DFT results

Calculations on HgZn2Te3 (Cc) with r2SCAN+rVV10 yield a computed minimum direct band gap of 0.97 eV.
Calculations on LiBaInP2 (Pmc21) with HSEsol yield a computed minimum direct band gap of 1.21 eV, a computed Eg (with SOC) of 1.19 eV, a mass per unit volume of 4.61 g/cc and a ΔE vs. competing phases of 32 meV/atom.
Calculations on SeO2 (Cmce) with HSE06 yield a computed minimum direct band gap of 5.27 eV.
Calculations on CsRb5Te3 (P3m1) with HSEsol yield a computed minimum direct band gap of 2.79 eV, a computed Eg (with SOC) of 2.41 eV, a mass per unit volume of 3.39 g/cc and a ΔE vs. competing phases of 7 meV/atom.
Calculations on Mg3IrO6 (R-3) with HSE06 yield a computed minimum direct band gap of 1.94 eV.
Calculations on Ge2ON2 (Pnma) with HSE06 yield a computed minimum direct band gap of 2.53 eV and a computed Eg (with SOC) of 2.38 eV.
Calculations on BaPrInTiO6 (Pc) with HSE06 (remark: 4f levels left out) yield a computed minimum direct band gap of 4.84 eV and a computed Eg (with SOC) of 4.78 eV.
Calculations on ordered Cs2Te0.5S0.5 (P4/mmm) with HSE06 yield a computed minimum direct band gap of 2.61 eV.
Calculations on Ag2BiGeO5 (P-1) with r2SCAN+rVV10 yield a computed minimum direct band gap of 0.60 eV.
Calculations on Na3Li3Cu4CoF21 (P1) with r2SCAN+U yield a computed minimum direct band gap of 1.50 eV.
Calculations on Cs4Cu5In2HfF24 (P-1) with r2SCAN+U yield a computed minimum direct band gap of 3.06 eV.
With HSE06, we obtain for γ-Ca2SiO4 (Pnma) a computed minimum direct band gap of 6.06 eV.